First-principles data

According to HSE06, an O vacancy with 2 N in place of 2 O beside it near the interface of amorphous HfO2 on amorphous In2O3 (2.0 Å into the amorphous HfO2 from interface 1) (remark: one site in one model; includes a wider rearrangement of the stack; this method missed its lab check) has a Fermi level above the amorphous In2O3 VBM at which charge states +3 and +2 have equal formation energy of 1.88 eV.